Calculated properties

Task: estimate the PBEsol result for Co substituting for Si at the Σ9 (221)[1-10] symmetric tilt grain boundary of fluorite CoSi2 (2.36 at/nm² of solute) (remark: a lower, rearranged form isn't counted; the functionals differ on the solute's moment).
Answer: magnetic moment of the Co solute 0.00 μB